Calculated properties

DFT-HSE06 gives monoclinic In₂Ga₂AlAs₄P (Cm) (remark: doubtful: it includes the strain energy of another functional's geometry) an energy relative to the composition-weighted average of In₂Ga₂AlP₅ and In₂Ga₂AlAs₅ in their Imm2 forms of 7.923 meV/atom.